Computed values

Task: estimate the r2SCAN result for a Pb atom occupying a Ge lattice site (site 1 of 2) in Pd2Ge (space group P31m) (1 in every 9 substituted).
Answer: unit-cell edge length a 6.817 Å, unit-cell parameter c 3.462 Å, average bond length at the dopant site (9 nearest neighbors) 2.701 Å and ΔV/V (per-atom volumes) 2.982 %

Task: estimate the v2-sregTM result for HfCu2 (space group I4/mmm).
Answer: electronic density of states near the Fermi level (within about 0.2 eV) 0.485 states/eV per atom and average Fermi velocity 2.779 10⁵ m/s

Q: What does r2SCAN give for La6InSn2 (space group P-62m)?
A: The formation energy is -0.6 eV atom⁻¹.

Q: What does PBEsol give for GdCuGa3 (1 0 0) (space group I4mm) (d_slab = 4.1 Å)?
A: The spin polarization P close to the Fermi level is -24.61 % and the largest on-site spin moment is 6.986 μ_B.

Q: What does HSE12 give for Mg2MnSe3 (1 0 0) (space group Imm2) (d_slab = 4.2 Å) (remark: not the ground state)?
A: The calculated bandgap is 3.7 eV.

Task: estimate the r2SCAN result for Sr2Ag (1 0 1) (space group I4/mcm) (d_slab = 7.9 Å).
Answer: surface energy 0.4 J/m^2

Q: What does rVV10 give for P substituting for O (3-fold site) in orthorhombic CuGeO3 (space group Pmma) (1 in 24) (remark: not the ground state)?
A: The largest on-site spin moment is 0.625 μ_B.

Task: estimate the r2SCAN result for an Ir atom occupying an Al lattice site in PdAl (space group P213) (1 in every 16 substituted).
Answer: electronic density of states near the Fermi level (within about 0.4 eV) 0.358 states/eV per atom

Q: What does r²SCAN+rVV10 give for Hf substituting for Ru in Ru2B3 (space group P63/mmc) (1 in 16)?
A: The substitution energy E_sub is 0.9 eV.

Q: What does PBEsol give for Y3GeTe2 (0 1 0) (space group C2/m) (d_slab = 12.7 Å)?
A: The electronic density of states near the Fermi level (within about 0.2 eV) is 0.535 states/eV per atom.

Q: What does r²SCAN+rVV10 give for an Au atom occupying a Si lattice site (site 2 of 3) in Nb5Si3 (space group Fmmm) (1 in every 12 substituted) (remark: doubtful)?
A: The substitution energy E_sub is 2.4 eV.

Q: What does EAM (force field) give for CoPt4Ni4 (1 0 0) (space group I4/mmm) (d_slab = 11.9 Å)?
A: The surface energy is 2.8 J/m^2.